[r2SCAN] HPtTh (space group P21/m): g(EF) = 0.41 per eV per atom
[r2SCAN] CuPd3Se6 (space group R3): g(EF) = 0.48 per eV per atom
[r²SCAN+rVV10] Bi2La6SbTe3 (space group C2/m): g(EF) = 0.44 per eV per atom
[r2SCAN] CaN6Sc2Zr3 (space group C2/m): g(EF) = 0.20 per eV per atom
[r²SCAN+U] Ba3LaO12Ti4 (space group P4/mmm): g(EF) = 0.15 per eV per atom
[r2SCAN] AuCu4Ge (space group Imma): g(EF) = 0.31 per eV per atom
[r2SCAN] Mg8Ag (space group I4/mmm): g(EF) = 0.38 per eV per atom
[r2SCAN] ZrRuRhAl (space group F-43m): g(EF) = 0.046 per eV per atom
[r2SCAN] Ge2RhU (space group Immm): g(EF) = 0.65 per eV per atom
[r2SCAN] Cu3NaO12V4 (space group Im-3): g(EF) = 0.24 per eV per atom
[r2SCAN] BCaPdRh2 (space group P4/mmm): g(EF) = 0.67 per eV per atom
[r2SCAN] GeInPd2Sr (space group P4/nmm): g(EF) = 0.53 per eV per atom